{"compound": "hexagonal Mg-Rh-Pd-In compound Mg₃Rh₂PdIn₃", "space_group": "#189", "method": "LDA", "ΔEf [eV per atom]": -0.4}
{"compound": "hexagonal Ir-Zn compound IrZn₂", "space_group": "#189", "method": "HSE06", "ΔEf [eV per atom]": -0.2}
{"compound": "monoclinic Cs₂KRbAg₂Sb₂", "space_group": "#6", "method": "vdW-DF3-opt2", "ΔEf [eV per atom]": -0.4}
{"compound": "tetragonal Zr₄Ta₄Se₃S", "space_group": "#107", "method": "r2SCAN+D3(BJ)", "ΔEf [eV per atom]": -1.0}
{"compound": "tetragonal Hf-Au-Al compound HfAu₅Al", "space_group": "#123", "method": "LDA", "ΔEf [eV per atom]": -0.3}
{"compound": "monoclinic P₂Se", "space_group": "#11", "method": "LDA", "ΔEf [eV per atom]": 0.0}
{"compound": "TiSiO4", "space_group": "C2221", "method": "LAK", "ΔEf [eV per atom]": -3.1}
{"compound": "monoclinic AgTlSe₂O₈", "space_group": "#12", "method": "r²SCAN", "ΔEf [eV per atom]": -0.6}
{"compound": "tetragonal La-Mg-Al compound LaMg₆Al₂", "space_group": "#123", "method": "r²SCAN", "ΔEf [eV per atom]": -0.2}
{"compound": "LiYPtSi", "space_group": "F-43m", "method": "vdW-DF-cx", "ΔEf [eV per atom]": -0.8}
{"compound": "Mg2TeSe", "space_group": "P4/mmm", "system": "3 + 3 superlattice", "method": "PBEsol", "ΔEf [eV per atom]": -1.0}
{"compound": "hexagonal Hf₂CSb", "space_group": "#194", "method": "PBEsol", "ΔEf [eV per atom]": -0.8}
{"compound": "monoclinic Mg-Rh-Al-In compound Mg₂RhAl₂In", "space_group": "#12", "method": "rev-vdW-DF2", "ΔEf [eV per atom]": -0.3}
{"compound": "tetragonal Ag-Au-Al compound Ag₃AuAl₄", "space_group": "#107", "method": "PET-OMAD-S (machine-learned potential)", "ΔEf [eV per atom]": -0.2}
{"compound": "tetragonal gold gallium sulfide AuGaS₂", "space_group": "#121", "method": "PBEsol", "ΔEf [eV per atom]": -0.4}
{"compound": "tetragonal GaAl₂As₂Sb", "space_group": "#119", "method": "PBEsol", "ΔEf [eV per atom]": -0.3}
{"compound": "tetragonal CuAl₃As₂Te₂", "space_group": "#115", "method": "r²SCAN", "ΔEf [eV per atom]": -0.5}
{"compound": "tetragonal titanium vanadium cobalt antimonide TiVCo₂Sb₂", "space_group": "#115", "method": "PBEsol", "ΔEf [eV per atom]": -0.5}
{"compound": "cubic magnesium zinc silicide Mg₆ZnSi", "space_group": "#200", "method": "HSE06", "ΔEf [eV per atom]": 0.0}
{"compound": "Ti3TaNb2Mn3Ru3", "space_group": "Cmm2", "method": "PET-OMat-S (machine-learned potential)", "ΔEf [eV per atom]": -0.4}
{"compound": "tetragonal zirconium titanium vanadium germanide ZrTi₂VGe₂", "space_group": "#99", "method": "r²SCAN", "ΔEf [eV per atom]": -0.5}
{"compound": "rhombohedral Lu-Rh-Ni compound Lu₂RhNi₃", "space_group": "#166", "method": "LDA", "remark": "doubtful: it includes the strain energy of another functional's geometry", "ΔEf [eV per atom]": -0.6}
{"compound": "trigonal sodium strontium thallium chloride NaSrTlCl₆", "space_group": "#149", "method": "PBEsol", "ΔEf [eV per atom]": -1.6}
{"compound": "RbK3Na4S4", "space_group": "I4mm", "method": "AM05", "ΔEf [eV per atom]": -1.0}
{"compound": "rhombohedral Zr-Pt-In compound Zr₂Pt₃In₂", "space_group": "#166", "method": "SevenNet-l3i5 (machine-learned potential)", "ΔEf [eV per atom]": -0.8}
{"compound": "tetragonal Sc-Hf compound ScHf₄", "space_group": "#87", "method": "TM", "ΔEf [eV per atom]": 0.1}
{"compound": "tetragonal barium magnesium bismuth fluoride BaMgBiF", "space_group": "#129", "method": "WC", "remark": "doubtful: it includes the strain energy of another functional's geometry", "ΔEf [eV per atom]": -1.9}
{"compound": "tetragonal iron zinc telluride FeZn₃Te₄", "space_group": "#111", "method": "PET-OMat-S (machine-learned potential)", "ΔEf [eV per atom]": -0.3}
{"compound": "orthorhombic Ga₄NP₂As", "space_group": "#25", "method": "OFR2", "ΔEf [eV per atom]": -0.4}
{"compound": "BaScTe2F", "space_group": "P4/mmm", "method": "LDA", "remark": "doubtful: it includes the strain energy of another functional's geometry", "ΔEf [eV per atom]": -2.2}
{"compound": "rhombohedral yttrium aluminum gallium nitride YAl₂Ga₂N₅", "space_group": "#160", "method": "LDA", "ΔEf [eV per atom]": -1.2}
{"compound": "orthorhombic Mo-Pd compound MoPd₃", "space_group": "#59", "method": "optPBE-vdW", "ΔEf [eV per atom]": -0.1}